Calculated properties

Crystal & Space group & Functional & Minimum directional plasma frequency [eV] & Largest principal plasma frequency [eV] & a-axis plasma frequency [eV] & Drude plasma frequency for E ∥ b [eV] & Intraband plasma frequency for c-axis polarisation [eV] & Root-mean-square Fermi speed ⟨v_F²⟩^(1/2) [10⁵ m/s] \\
\hline
Sc3P2S & P63/mmc & DFT-r2SCAN & 1.38 & 4.10 & 4.10 & 4.10 & 1.38 & 5.89 \\
LiSrO & P4/nmm & DFT-r2SCAN & 0.43 & 3.62 & 3.62 & 3.62 & 0.43 & 5.84 \\